DFT (PBEsol) run on TiTa2WCo8 in P3m1 finished: volume = 11.9 Å³ per atom